[HSE06 hybrid DFT] ilmenite-type MgSnO3 [R-3, no. 148]: volume = 11 Å³ per atom
[SCAN+rVV10] AcHgO6I [P312, no. 149], ε_biax = -3% in the (0001) plane: energy relative to the unstrained cell = 19.08 meV/atom, mean in-plane stress, positive in tension = -6.457 GPa
[MACE-MPA-0 (machine-learned potential)] ordered Mg0.25Cd0.75O [I4/mmm, no. 139]: formation energy = -1.5 eV per atom
[GGA-PBEsol] ZrGe [Cmcm, no. 63] (remark: without LO-TO splitting): highest zone-center phonon frequency = 254 cm⁻¹
[GGA-PBEsol] Nb2TiMo4 [R3m, no. 160]: density of states within about 0.2 eV of the Fermi level = 0.748 states/eV per atom, shear modulus (Hill average) = 77.69 GPa, Young's modulus (Hill average) = 208.9 GPa, elastic constant C11 = 317.2 GPa, elastic constant C12 = 175.4 GPa, elastic constant C13 = 181.3 GPa
[PET-OMAD-S (machine-learned potential)] Cu2ZrS3 [C2/m, no. 12]: bulk modulus = 55 GPa
[r2SCAN meta-GGA] CoIrGe2Si2 [R-3m, no. 166]: density of states within about 0.2 eV of the Fermi level = 0.362 states/eV per atom, Drude plasma energy (mean over directions) = 5.112 eV, Drude plasma energy (in the basal plane) = 5.665 eV, Drude plasma energy (along c) = 3.771 eV, resistivity times mean free path, ρλ (mean over directions) = 12.61 10⁻¹⁶ Ω m², resistivity times mean free path, ρλ (in the basal plane) = 10.46 10⁻¹⁶ Ω m²
[HSE06 hybrid DFT] CaRuO4 [I4_1/a, no. 88], ε_biax = +1% in the (001) plane, all other strains zero: net magnetic moment = 0.0 μB per atom
[GGA-PBEsol] Ir4NiSi2 [R-3m]: volume = 13 Å³ per atom
[GGA-PBEsol] Na2YScSeS3 [Pm, no. 6] (remark: without LO-TO splitting): highest zone-center phonon frequency = 295 cm⁻¹
[PET-OMAD-S (machine-learned potential)] BaAs2B2O7 [R32]: shear modulus (Hill average) = 36.64 GPa, Young's modulus (Hill average) = 96.44 GPa, elastic constant C11 = 185.7 GPa, elastic constant C12 = 69.74 GPa, elastic constant C13 = 50.33 GPa, elastic constant C33 = 108.6 GPa
[DFT-LDA] Al4AsP3 [P3m1]: volume = 21 Å³ per atom
[r2SCAN meta-GGA] MgAuZn2 [I4/mmm]: lowest optical phonon at the zone centre (negative if imaginary) = 106.4 cm⁻¹, resistivity from phonons at 300 K (in the basal plane) = 5.803 μΩ cm, resistivity from phonons at 300 K (along c) = 11.47 μΩ cm, electron-phonon coupling constant λ = 0.275, electrons' mean free path at 300 K = 20.06 nm
[DFT-LDA] Y2ZnSi2 [Immm, no. 71]: density of states within about 0.2 eV of the Fermi level = 0.715 states/eV per atom
[revTPSS] LiMgPtSn [F-43m, no. 216]: density of states within about 0.2 eV of the Fermi level = 0.266 states/eV per atom, mean Fermi velocity = 9.895 10⁵ m/s
[DFT-LDA] CaAuAl [P4/nmm, no. 129]: density of states within about 0.2 eV of the Fermi level = 0.515 states/eV per atom